DFT (r2SCAN) predicts that the La-Mg-Co compound La2MgCo (#12) has an EFG Vzz (Mg) of -1.53 ×10²¹ V/m², an EFG asymmetry parameter η at the Mg site of 0.02, a magnitude of e²qQ/h at the Mg site of 7.37 MHz, a highest ν_NQR(Mg) of 2.21 MHz, an EFG Vzz (Co) of -8.46 ×10²¹ V/m² and an EFG asymmetry parameter η at the Co site of 0.47.
DFT (r2SCAN) predicts that the Sc-Mg-Zr compound Sc6MgZr3 (#11) has a saturation magnetisation μ_0M_s of 0.017 T and a spin polarization at EF of -16 %.